## LaSc3I4Br4 (Cm)
rVV10 results
remark: doubtful: the cell and its end members may not have kept one structure
energy of mixing from ScIBr and LaIBr in the P21/m structure: 21.61 meV/atom